DFT results

Task: estimate the r2SCAN+rVV10 result for the Sr-Ga-Bi compound Sr2GaBi4 (No. 139).
Answer: (ρλ)_max (worst transport axis) 66.3 ×10⁻¹⁶ Ω m²

Task: estimate the r2SCAN result for ruthenium iridium germanide (RuIrGe2) (No. 26).
Answer: (ρλ)_max (worst transport axis) 37.2 ×10⁻¹⁶ Ω m²

Task: estimate the r2SCAN result for the Ca-Rh compound Ca4Rh (No. 141).
Answer: (ρλ)_max (worst transport axis) 33.2 ×10⁻¹⁶ Ω m²

Task: estimate the r2SCAN result for the Cu-In-Al compound Cu6InAl (No. 25).
Answer: (ρλ)_max (worst transport axis) 8.88 ×10⁻¹⁶ Ω m²

Task: estimate the r2SCAN result for the Y-Ti-Pt-Al compound Y2TiPt4Al3 (No. 115).
Answer: (ρλ)_max (worst transport axis) 377 ×10⁻¹⁶ Ω m²

Q: What does r2SCAN give for magnesium silver germanide (Mg5Ag4Ge) (No. 123)?
A: The (ρλ)_max (worst transport axis) is 16.2 ×10⁻¹⁶ Ω m².

Task: estimate the r2SCAN result for zirconium tin antimonide (Zr10Sn3Sb3) (No. 189).
Answer: (ρλ)_max (worst transport axis) 52.0 ×10⁻¹⁶ Ω m²

Q: What does r2SCAN give for the Cr-Mn-Fe-Al compound Cr2MnFeAl2 (No. 99)?
A: The (ρλ)_max (worst transport axis) is 100 ×10⁻¹⁶ Ω m².

Task: estimate the r2SCAN+rVV10 result for the Ba-Ca-Pt-Bi compound Ba2CaPt4Bi3 (No. 115).
Answer: (ρλ)_max (worst transport axis) 62.7 ×10⁻¹⁶ Ω m²

Task: estimate the r2SCAN result for the Sr-Mg-Pd compound Sr2MgPd2 (No. 12).
Answer: (ρλ)_max (worst transport axis) 27.8 ×10⁻¹⁶ Ω m²

Q: What does r2SCAN give for the Nb-Zn-Ga compound Nb2Zn3Ga3 (No. 47)?
A: The (ρλ)_max (worst transport axis) is 15.8 ×10⁻¹⁶ Ω m².

Task: estimate the r2SCAN result for the La-Rh-In compound La4Rh2In5 (No. 10).
Answer: (ρλ)_max (worst transport axis) 28.2 ×10⁻¹⁶ Ω m²